At the r²SCAN level, NaMnTe2 in R-3m, rhombohedral shows an E_form of -0.72 eV/atom.